Simulation summary

Ru(0001) (clean surface), ordered monolayer of the thiol C10H5F17S (R-SH → RS* + ½ H2, R = 1H,1H,2H,2H-perfluorodecyl), molecules packed at 2.27 per nm², 1 to a cell by r²SCAN+rVV10 on rev-vdW-DF2 geometries (remark: this kind of calculation missed its lab check; such changes were mostly too negative) => work function shift relative to the uncoated surface -0.37 eV
Al2O3(0001) (α phase, clean surface), ordered monolayer of the phosphonic acid C18H39O3P (R-PO(OH)2 → RPO3H* + H*, R = octadecyl, H* on a surface anion), molecules packed at 3.41 per nm², 2 to a cell by r²SCAN+rVV10 on rev-vdW-DF2 geometries (remark: this kind of calculation missed its lab check; such changes were mostly too negative; protons moved, so the layer isn't quite the equation's product; includes a rearrangement of the surface) => Φ_coated − Φ_uncoated (step in E_vac at zero band bending) 0.03 eV
bare Cu(111), ordered monolayer of the alkyne C8H6 (R-C≡CH → RCC* + ½ H2, R = phenyl), 4.55 molecules per nm², 2 per cell by r²SCAN+rVV10 on rev-vdW-DF2 geometries (remark: this kind of calculation missed its lab check; such changes were mostly too negative) => work function shift relative to the uncoated surface -1.88 eV
bare m-HfO2(-111) surface, ordered monolayer of the carboxylic acid C13H26O2 (R-COOH → RCOO* + H*, R = dodecyl, H* on a surface anion), molecules packed at 4.58 per nm², 2 to a cell by rev-vdW-DF2 (remark: this kind of calculation missed its lab check; such changes were mostly too negative) => Φ_coated − Φ_uncoated (step in E_vac at zero band bending) -1.53 eV
bare m-ZrO2(-111) surface, ordered monolayer of the amine C18H39N (R-NH2 → RNH2*, R = octadecyl), molecules packed at 4.51 per nm², 2 to a cell by BEEF-vdW on rev-vdW-DF2 geometries (remark: this kind of calculation missed its lab check; such changes were mostly too negative) => Φ_coated − Φ_uncoated (step in E_vac at zero band bending) -2.43 eV
bare W(110), ordered monolayer of the thiol C12H26S (R-SH → RS* + ½ H2, R = dodecyl), 3.54 molecules per nm², 1 per cell by rev-vdW-DF2 (remark: this kind of calculation missed its lab check; such changes were mostly too negative) => work function shift relative to the uncoated surface -1.76 eV
bare anatase TiO2(101), ordered monolayer of the phosphonic acid C8H19O3P (R-PO(OH)2 → RPO3H* + H*, R = octyl, H* on a surface anion), 2.58 molecules per nm², 1 per cell by optB88-vdW on rev-vdW-DF2 geometries (remark: this kind of calculation missed its lab check; such changes were mostly too negative) => Φ_coated − Φ_uncoated (step in E_vac at zero band bending) -1.35 eV
Mo(110) (clean surface), ordered monolayer of the thiol C11H24OS (R-SH → RS* + ½ H2, R = 11-hydroxyundecyl), molecules packed at 4.09 per nm², 2 to a cell by BEEF-vdW on rev-vdW-DF2 geometries (remark: this kind of calculation missed its lab check; such changes were mostly too negative) => work function shift relative to the uncoated surface -2.92 eV
bare Cu2O(111) surface, ordered monolayer of the carboxylic acid C7H5F9O2 (R-COOH → RCOO* + H*, R = 1H,1H,2H,2H-perfluorohexyl, H* on a surface anion), molecules packed at 3.23 per nm², 1 to a cell by r²SCAN+rVV10 on rev-vdW-DF2 geometries (remark: this kind of calculation missed its lab check; such changes were mostly too negative; a non-stoichiometric surface may be more stable; protons moved, so the layer isn't quite the equation's product; includes a rearrangement of the surface) => Φ_coated − Φ_uncoated (step in E_vac at zero band bending) 0.21 eV
Co(0001) (clean surface), ordered monolayer of the amine C12H27N (R-NH2 → RNH2*, R = dodecyl), molecules packed at 4.76 per nm², 1 to a cell by optB88-vdW on rev-vdW-DF2 geometries (remark: this kind of calculation missed its lab check; such changes were mostly too negative; noisy by about 0.05 eV) => work function shift relative to the uncoated surface -2.96 eV
bare TiN(100) surface, ordered monolayer of the phosphonic acid C4H11O3P (R-PO(OH)2 → RPO3H* + ½ H2, R = butyl), molecules packed at 3.2 per nm², 2 to a cell by r²SCAN+rVV10 on rev-vdW-DF2 geometries (remark: this kind of calculation missed its lab check; such changes were mostly too negative) => work function shift relative to the uncoated surface 0.49 eV